Computed values

GGA-PBE run on monoclinic NbAlO4 finished: shortest distance between two atoms = 1.802 Å
GGA-PBE run on Mg2STe (space group Cm) finished: shortest distance between two atoms = 2.462 Å